AlB₃P₄ (P4̄3m), +0.5% uniaxial deformation along [111]
functional: PBEsol
remark: without LO-TO splitting
maximum zone-center phonon frequency (no LO-TO splitting): 697 1/cm

AlB₃N₄ (C2/m), 2 GPa
functional: PBE+D3(BJ)
atomic volume: 9.2 A^3/atom